Within r2SCAN, a Zn atom (bonded to 5 O; 3.30 Å from the defect) at an O vacancy holding one H (charge +1; as H on metal; the missing O was bonded to 4 In; nearest metals In at 2.1 Å, In at 2.2 Å, In at 2.2 Å, In at 2.4 Å and Zn at 3.5 Å) in amorphous In-Zn oxide (In:Zn = 1:1) (remark: such values missed their lab check; a learned potential made the glass) is found to have a C_Q (e²qQ/h) of ⁶⁷Zn of -11.8 MHz and an asymmetry parameter of the nuclear quadrupole interaction of 0.43.

Bis(ethylcyclopentadienyl)ruthenium adsorbed on amorphous InGaZnO4 with 6.9 OH per nm² (1.16 nm² cell, gas at 10 Pa) was studied in transition-state theory on ωB97M-V//r²SCAN+rVV10 (remark: not checked against measurements; crowded by its periodic images; one patch of a glass that a learned potential made; the slab has a lower form), where its log10 of the fractional coverage of physisorbed or chemisorbed intact molecules in equilibrium with the gas at 250 °C, not counting reactions equals -2.0.

Within PBEsol, Mo at the [1-210](10-13) STGB in hcp Ru (tilt axis [1-210], boundary plane (10-13)) (one solute atom per 0.67 nm²) (remark: only its sign in r2SCAN was checked against measurements) is found to have a solute-induced change in the work of separation per solute atom in the Rice-Wang model, lowest-energy site on either fracture surface (negative = embrittling) of 0.03 eV.

Within HSE06 ΔSCF on r²SCAN+rVV10 geometries, a Cl atom (in Cl3Si; bonded to Si; one of 3 alike) of reacted SiCl4 (split into Cl3Si (on O) and Cl (on Zn)) on hydroxylated (0001) slab of wurtzite ZnO (bridging OH: 5.6 nm⁻²) (coverage 0.92 per nm²) (remark: not checked against measurements; the slab has an unscreened polarization field; other products may be lower) is found to have a Cl 2p3/2 binding energy shift relative to Cl bonded to Si in gas-phase SiCl4 of -3.13 eV.

Within r²SCAN+rVV10, the reaction CoCp2 → C10H9Co* + H* (by C-H scission; CoCp2 = bis(cyclopentadienyl)cobalt) at a full inhibitor layer of (dimethylamino)trimethylsilane (bound by SiMe3(NMe2) → SiC5H14N* + ½ H2; 2.0 per nm²), less one molecule per cell, on clean Co(0001) (1.47 nm² cell) (remark: its electronic state is in doubt) is found to have a Bader atomic charge of the Co atom taking part in the reaction, at the transition state of 0.03 e, a Bader atomic charge of the C atom taking part in the reaction, at the transition state of -0.22 e and a Bader atomic charge of the H atom taking part in the reaction, at the transition state of -0.04 e.

gaseous AsCl3 (name: arsenic trichloride) was studied in ωB97M-V//ωB97X-D3(BJ), where its Cl 3p character of the vertically ionized orbital equals 63 %, its As 4p character of the vertically ionized orbital equals 20 %, its As 4s character of the vertically ionized orbital equals 15 % and its RMS radius of the vertically ionized orbital equals 2.0 Å.

A surface Al atom (bonded to 6 Ru and 4 Al, and to N of the adsorbate; level with the adsorbate-free surface's top heavy atom) beside intact adsorbed pyrrole on bare RuAl(110) (coverage 1.00 per nm²) was studied in PBEsol ΔSCF on r²SCAN+rVV10 geometries (remark: its lab check passed, but had no case like this), where its ΔBE(Al 2p3/2) vs. the substrate peak equals 0.61 eV.

Within ωB97M-V//ωB97X-D3(BJ), the gas-phase dissociative electron attachment e⁻ + Ru(PF3)3 → Ru(PF3)2 + PF3⁻ (remark: not checked against measurements; a ground state's spin is unsure) is found to have a thermochemical reaction threshold ΔE(0 K) of 1.91 eV.

gaseous MoHF5 (name: pentafluorohydridomolybdenum) was studied in ωB97M-V//ωB97X-D3(BJ) (remark: not checked against measurements), where its vertical ionization potential equals 12.99 eV, its adiabatic ionization energy (AIE) including structural rearrangement of the cation equals 7.88 eV, its vertical electron affinity equals 3.06 eV, its adiabatic electron affinity (EA_a) equals 3.83 eV and its VDE of the anion equals 4.50 eV.

The reaction Hf(HCOO)2* + 2 F* → Hf vacancy + HfF2(HCOO)2(g) at a top Hf atom (originally bonded to 5 F and 1 O) on amorphous HfO2 film surface carrying 6.7 fluorine atoms per nm² (1.19 nm² cell) was studied in RPBE//r²SCAN+rVV10 (remark: not checked against measurements; one patch of a glass that a learned potential made; the surface is metastable, as it has a lower form), where its etch product desorption energy equals 2.07 eV.

Within ωB97M-V/C-PCM//B3LYP-D4, the reaction of F⁻(aq) with the silicon nitride model cage Si4(NH)6 that breaks the Si–N bond of SiH-NH at one corner (remaining corners terminated with H) (3 further explicit waters, etchant at 1 mol/L, associative path) (remark: this method missed its lab check) is found to have a Gibbs free energy of the reactant complex relative to the separated reactants at 25 °C of 32.2 kJ mol⁻¹, an activation free energy from the separated reactants to the first transition state (Si–F bond formation) at 25 °C of 55.5 kJ mol⁻¹, a G(first intermediate, adduct) − G(separated reactants) at 25 °C of 32.7 kJ mol⁻¹, a G_rel of the 2nd TS (H transfer, 25 °C, reference: reactants at infinite separation) of 45.3 kJ mol⁻¹, a second-intermediate free energy referenced to the free reactants (adduct, 25 °C) of 35.7 kJ mol⁻¹ and a relative free energy of the product complex (PC) at 25 °C, with the sum of the isolated reactants set to zero of -57.6 kJ mol⁻¹.

Within rev-vdW-DF2//r²SCAN+rVV10, the etch step (*Si)(*SiF)2SiF + HF(g) → (*SiF)2SiF2 + *SiH (HF breaking the Si-Si back bond) on Si(110) with a single fluorine atom chemisorbed on each first-layer silicon atom (1.25 nm² cell) (remark: not checked against measurements) is found to have a reactant adsorption energy (negative if bound) of -0.20 eV and an energy of the product state with respect to the non-interacting reactants of -0.73 eV.